First-principles data

Within harmonic transition-state theory on optB88-vdW//rev-vdW-DF2, the reaction Ru(chd)(CO)3* → Ru(chd)(CO)2* + CO* on Ru(10-15) precovered with 5.9 NH per nm² (1.69 nm² cell, chd: 1,3-cyclohexadiene) (remark: the same calculation in rev-vdW-DF2 missed its lab check on clean surfaces' barriers; the layer rearranges into a higher form than its reference, and a lower one may exist; the search may have missed a lower arrangement of the layer; may be too fast, as any rise to the separated fragments isn't counted) is found to have a log10 of the probability of reaction per impinging gas molecule at 300 °C, provided the layer does not block it of 0.0.
Within harmonic transition-state theory on r2SCAN+rVV10//rev-vdW-DF2, the surface reaction SiHCl3_ad → SiHCl2_ad + Cl_ad on Si-terminated NbSi2(10-12) in the presence of 16.9 coadsorbed Nb per nm² (1.53 nm² surface supercell) (remark: the same calculation in rev-vdW-DF2 missed its lab check on clean surfaces' barriers; the surface itself rearranges; counts from the reactant's rearranged layer; the layer is metastable; the path may rise further; only an estimate, as no saddle converged; may be too fast, as any rise to the separated fragments isn't counted; a reactant or product has no intact minimum) is found to have a log10 of the fraction of gas-phase collisions with the surface that lead to reaction at 300 °C of 0.0.
the reaction AlH3(N(CH3)3)* → AlH3* + N(CH3)3* on Al-terminated γ-TiAl(110) precovered with 8.8 CH3 per nm² (1.37 nm² cell) was studied in harmonic transition-state theory on r2SCAN+rVV10//rev-vdW-DF2 (remark: the same calculation in rev-vdW-DF2 missed its lab check on clean surfaces' barriers; the surface itself rearranges; counts from the reactant's rearranged layer; the search may have missed a lower arrangement of the layer; may include a further rebuilding of the surface; the layer is metastable; only an estimate, as no saddle converged; the slab's lower magnetic state isn't used; may be too fast, as any rise to the separated fragments isn't counted), where its log10 of the probability of reaction per impinging gas molecule at 300 °C, provided the layer does not block it equals 0.0.
Within harmonic transition-state theory on RPBE//rev-vdW-DF2, the SiHCl3* → SiCl3* + H* step on Ni/Si-terminated NiSi(111) carrying 1.9 preadsorbed acetylacetonate (acac) ligands per nm² (1.54 nm² cell, acac: acetylacetonate) (remark: may be too fast, as any rise to the separated fragments isn't counted) is found to have a log10 of the probability of reaction per impinging gas molecule at 300 °C, provided the layer does not block it of -15.3.
the breakup of surface-bound HCOOH into adsorbed HCO and OH fragments on the (110) face of molybdenum already carrying 10.7 CO per square nanometer (1.12 nm² surface supercell) was studied in harmonic transition-state theory on rev-vdW-DF2 (remark: this method missed its lab check on clean surfaces' barriers; the barrier may be too high, as the path starts above the reactants' lowest state; any barrier to entering the layer is left out), where its log10 of the probability of reaction per impinging gas molecule at 300 °C, provided the layer does not block it equals -5.6.
Al(CH3)3* decomposition into Al(CH3)2* and CH3* on the Rh(111) surface carrying 1.9 acac groups per nm² (1.57 nm² cell, acac: acetylacetonate) was studied in harmonic transition-state theory on optB88-vdW//rev-vdW-DF2 (remark: the same calculation in rev-vdW-DF2 missed its lab check on clean surfaces' barriers; may be too fast, as any rise to the separated fragments isn't counted), where its log10 of the probability of reaction per impinging gas molecule at 300 °C, provided the layer does not block it equals 0.0.
Within harmonic transition-state theory on RPBE//rev-vdW-DF2, SiH3OCH(CH3)2(a) → SiH2OCH(CH3)2(a) + H(a) on Ti5Si3(0001)-Si/Ti (remark: the saddle has no imaginary mode on a rigid slab; the program warned about an electronic state; the barrier may be too low, as DFT didn't follow the whole path; it probably has a faster way to split; the saddle is mainly another motion than the bond's breaking) is found to have a log10 of the fraction of gas-phase collisions with the surface that lead to reaction at 300 °C of 0.0.
the reaction MoH2Cp2* → MoH2(cyclo[CCHCHCHCH])(Cp)* + H* on Si-terminated tetragonal MoSi2(112) precovered with 7.3 H per nm² (1.65 nm² surface supercell) was studied in harmonic transition-state theory on rev-vdW-DF2 (remark: this method missed its lab check on clean surfaces' barriers; may be too fast, as any rise to the separated fragments isn't counted), where its log10 of the probability of reaction per impinging gas molecule at 300 °C, provided the layer does not block it equals -2.3.
the fragmentation of the adsorbed aluminum amidinate Al(Me-amd)(CH3)2 into adsorbed Al(Me-amd)(CH3) and adsorbed CH3 on Al3Sc(111) terminated by a plane of aluminum and scandium atoms (Me-amd: N,N'-dimethylacetamidinate) was studied in harmonic transition-state theory on rev-vdW-DF2 (remark: this method missed its lab check on barriers), where its log10 of the fraction of gas-phase collisions with the surface that lead to reaction at 300 °C equals -0.5.
Within harmonic transition-state theory on r2SCAN+rVV10//rev-vdW-DF2, the reaction Rh(CH2CHCH2)(CO)2* → Rh(CO)2* + CH2CHCH2* on Si-terminated MnP-type RhSi(011) (axes b < a < c) precovered with 7.6 CH3 per nm² (1.58 nm² surface supercell) (remark: the same calculation in rev-vdW-DF2 missed its lab check on clean surfaces' barriers; the saddle has no imaginary mode on a rigid slab; the layer rearranges into a higher form than its reference, and a lower one may exist; the search may have missed a lower arrangement of the layer; may be too fast, as any rise to the separated fragments isn't counted) is found to have a log10 of the probability of reaction per impinging gas molecule at 300 °C, provided the layer does not block it of -1.2.
the reaction Al(CH3)2Cl* → Al(CH3)Cl* + CH3* on Al-terminated RuAl(100) precovered with 3.1 (Cp) per nm² (1.61 nm² surface supercell) was studied in harmonic transition-state theory on optB88-vdW//rev-vdW-DF2 (remark: the same calculation in rev-vdW-DF2 missed its lab check on clean surfaces' barriers; the saddle has no imaginary mode on a rigid slab; any barrier to entering the layer is left out; may be too fast, as any rise to the separated fragments isn't counted), where its log10 of the probability of reaction per impinging gas molecule at 300 °C, provided the layer does not block it equals -7.7.
chlorine transfer to the surface (SiH3Cl* → SiH3* + Cl*) on Si-terminated C54-TiSi2(111) with an initial F adatom density of 15.4 nm⁻² (1.36 nm² surface supercell) was studied in harmonic transition-state theory on rev-vdW-DF2 (remark: this method missed its lab check on clean surfaces' barriers; the layer has a lower arrangement that the search missed; the barrier may be too high, as the path starts above the reactants' lowest state; the surface itself rearranges; counts from the reactant's rearranged layer; the top may be too high, as its layer is in a higher form than the reactant's; may include a further rebuilding of the surface), where its log10 of the probability of reaction per impinging gas molecule at 300 °C, provided the layer does not block it equals -18.7.